Computed values

Formula	Case	Functional	Remark	Quadrupole coupling C_Q of ⁷¹Ga [MHz]	Field-gradient asymmetry η
amorphous InGaZnO4 cooled from the melt at 3 K/ps	Ga atom (neighbours O at 1.79, 1.83 and 1.89 Å; H at 1.58 Å; nearest metal Zn at 2.90 Å; 1.58 Å from the defect) at interstitial H (charge -1; as H on metal; nearest metals Ga at 1.6 Å, Zn at 2.0 Å, Ga at 2.7 Å, Ga at 2.8 Å and Zn at 3.0 Å)	HSE06 on r2SCAN geometries	such values missed their lab check; a learned potential made the glass; usually not the lowest form at this charge	21.6	0.87